NiAs-type nickel(II) sulfide | GGA-PBE | a-axis length 3.451 angstrom | cell parameter along the c axis 5.191 angstrom | theoretical density 5.631 g/cc | average nearest-neighbour interatomic distance 2.378 angstrom | d_min(S–first shell) 2.378 angstrom | largest S–ligand distance in the first coordination shell 2.378 angstrom; vs lab value: a = 9.62 Å (β, hexagonal), density = 5.5 g/cm³ (NiAs type)
magnesium titanate [P4mm] | AM05 | static k value 13; vs lab value: MgTiO3 (R-3): static permittivity = 16 (microwave circulator material)
TaMoN2 [P-6m2] | GGA-PBE | density of states N(E) averaged over approximately EF ± 0.2 eV 0.451 states/eV per atom | average electron speed at the Fermi level 4.800 10⁵ m/s
CsZnCl3 [R-3m] | GGA-PBEsol | calculated band gap Eg 3.0 eV